Simulation summary

We ran r2SCAN+SOC on conduction electrons in Ba2Mg(BO3)2 in R-3m, #166 and found that its thermoelectric power at 600 K and a carrier density of 1e+18 cm⁻³ is -681 μV/K, its thermoelectric power at 600 K and a carrier density of 1e+19 cm⁻³ is -482 μV/K, its thermoelectric power at 600 K and a carrier density of 1e+20 cm⁻³ is -285 μV/K and its thermoelectric power at 600 K and a carrier density of 1e+21 cm⁻³ is -108 μV/K.
When conduction electrons in RbSb2 in C2/m, #12 is calculated with r2SCAN+SOC (remark: The undoped crystal's own electrons and holes change the coefficient by 10 μV/K or more up to 10¹⁸ per cm³ at 600 K and up to 10¹⁹ at 900 K, and the second set's often at heavier doping and lower temperature too. Those values hang on the gap, and on giving electrons and holes the same relaxation time. r2SCAN usually makes a gap too narrow. HSE06 gives these bands a gap of 0.83 eV), the thermoelectric power at 600 K and a carrier density of 1e+18 cm⁻³ is -590 μV/K, the thermoelectric power at 600 K and a carrier density of 1e+19 cm⁻³ is -419 μV/K, the thermoelectric power at 600 K and a carrier density of 1e+20 cm⁻³ is -238 μV/K and the thermoelectric power at 600 K and a carrier density of 1e+21 cm⁻³ is -100 μV/K.
We ran r2SCAN+SOC on free holes in chalcopyrite ZnGeAs2 (remark: The undoped crystal's own electrons and holes change the coefficient by 10 μV/K or more up to 10¹⁹ per cm³ at 900 K, and the second set's often at heavier doping and lower temperature too. Those values hang on the gap, and on giving electrons and holes the same relaxation time. r2SCAN usually makes a gap too narrow. HSE06 gives these bands a gap of 0.96 eV) and found that its thermoelectric power at 600 K and a carrier density of 1e+18 cm⁻³ is 529 μV/K, its thermoelectric power at 600 K and a carrier density of 1e+19 cm⁻³ is 343 μV/K, its thermoelectric power at 600 K and a carrier density of 1e+20 cm⁻³ is 177 μV/K and its thermoelectric power at 600 K and a carrier density of 1e+21 cm⁻³ is 72 μV/K.
We ran HSE06+SOC on free holes in Ca3La4O9 in R3, #146 and found that its thermoelectric power at 600 K and a carrier density of 1e+18 cm⁻³ is 767 μV/K, its thermoelectric power at 600 K and a carrier density of 1e+19 cm⁻³ is 569 μV/K, its thermoelectric power at 600 K and a carrier density of 1e+20 cm⁻³ is 371 μV/K and its thermoelectric power at 600 K and a carrier density of 1e+21 cm⁻³ is 174 μV/K.
When conduction electrons in Sr5Ga6O14 in P21/c, #14 is calculated with HSE06+SOC, the thermoelectric power at 600 K and a carrier density of 1e+18 cm⁻³ is -456 μV/K, the thermoelectric power at 600 K and a carrier density of 1e+19 cm⁻³ is -262 μV/K and the thermoelectric power at 600 K and a carrier density of 1e+20 cm⁻³ is -100 μV/K.
We ran r2SCAN+SOC on conduction electrons in C4H6N11NaO2 in C2/c, #15 and found that its thermoelectric power at 600 K and a carrier density of 1e+18 cm⁻³ is -755 μV/K, its thermoelectric power at 600 K and a carrier density of 1e+19 cm⁻³ is -556 μV/K, its thermoelectric power at 600 K and a carrier density of 1e+20 cm⁻³ is -358 μV/K and its thermoelectric power at 600 K and a carrier density of 1e+21 cm⁻³ is -158 μV/K.
When electrons in BaCu2SnS4 in C2 is calculated with HSE06+SOC, the thermoelectric power at 600 K and a carrier density of 1e+18 cm⁻³ is -455 μV/K, the thermoelectric power at 600 K and a carrier density of 1e+19 cm⁻³ is -261 μV/K, the thermoelectric power at 600 K and a carrier density of 1e+20 cm⁻³ is -100 μV/K and the thermoelectric power at 600 K and a carrier density of 1e+21 cm⁻³ is -39 μV/K.
When holes in Ca4Ti3O10 in Pbca is calculated with r2SCAN+SOC (remark: The holes are so heavy that they may hop rather than move in bands, which the calculation assumes), the thermoelectric power at 600 K and a carrier density of 1e+18 cm⁻³ is 836 μV/K, the thermoelectric power at 600 K and a carrier density of 1e+19 cm⁻³ is 638 μV/K, the thermoelectric power at 600 K and a carrier density of 1e+20 cm⁻³ is 439 μV/K and the thermoelectric power at 600 K and a carrier density of 1e+21 cm⁻³ is 240 μV/K.
We ran r2SCAN+SOC on free holes in Ca2PN3 in Cmce, #64 and found that its thermoelectric power at 600 K and a carrier density of 1e+18 cm⁻³ is 665 μV/K, its thermoelectric power at 600 K and a carrier density of 1e+19 cm⁻³ is 466 μV/K, its thermoelectric power at 600 K and a carrier density of 1e+20 cm⁻³ is 270 μV/K and its thermoelectric power at 600 K and a carrier density of 1e+21 cm⁻³ is 92 μV/K.
When conduction electrons in CdSc2S4 in Fd-3m, #227 is calculated with r2SCAN+SOC, the thermoelectric power at 600 K and a carrier density of 1e+18 cm⁻³ is -438 μV/K, the thermoelectric power at 600 K and a carrier density of 1e+19 cm⁻³ is -246 μV/K and the thermoelectric power at 600 K and a carrier density of 1e+20 cm⁻³ is -93 μV/K.
When electrons in Zn2SiO4 in R-3 is calculated with r2SCAN+SOC, the thermoelectric power at 600 K and a carrier density of 1e+18 cm⁻³ is -462 μV/K, the thermoelectric power at 600 K and a carrier density of 1e+19 cm⁻³ is -268 μV/K and the thermoelectric power at 600 K and a carrier density of 1e+20 cm⁻³ is -102 μV/K.
We ran r2SCAN+SOC on free holes in Zn2PdO4 in Imma, #74 (remark: The undoped crystal's own electrons and holes change the coefficient by 10 μV/K or more up to 10¹⁸ per cm³ at 300 K, up to 10²⁰ at 600 K and up to 10²⁰ at 900 K, and the second set's often at heavier doping and lower temperature too. Those values, of which some even have their sign reversed, hang on the gap, and on giving electrons and holes the same relaxation time. r2SCAN usually makes a gap too narrow. HSE06 gives these bands a gap of 1.53 eV) and found that its thermoelectric power at 600 K and a carrier density of 1e+18 cm⁻³ is -152 μV/K, its thermoelectric power at 600 K and a carrier density of 1e+19 cm⁻³ is 16 μV/K, its thermoelectric power at 600 K and a carrier density of 1e+20 cm⁻³ is 262 μV/K and its thermoelectric power at 600 K and a carrier density of 1e+21 cm⁻³ is 116 μV/K.